DFT results

r²SCAN+rVV10 on r²SCAN geometries predicts that the recoil ejection of HfCl2 from the surface of rearranged form of bare monoclinic HfO2(001), then modified (O replaced by 2 Cl: 2.8 per nm²) (kick along the outward normal to the group HfCl2 as a whole with ligands that it shared with its neighbours, which has 3 Hf-O and 2 Cl-Hf bonds to the surface and whose Hf lies 2.27 Å below the highest atom, 1.06 nm² cell at 0 K) (remark: not checked against measurements) has an energy required to fully detach neutral HfCl₂ without re-optimisation of either fragment of 15.46 eV.